Simulation summary

TiSnTe4 (I-4), In substituting for Sn, 1 in 5
functional: MACE-MPA-0 (machine-learned potential)
substitution energy: -0.08 eV

kesterite-type Cu$_{2}$ZnGeTe$_{4}$, substitutional rhenium impurity at the copper site (ReCu) (site 2 of 2), 1 in 8
functional: vdW-DF2
remark: doubtful: it includes the strain energy of another functional's geometry
substitution energy: 2.19 eV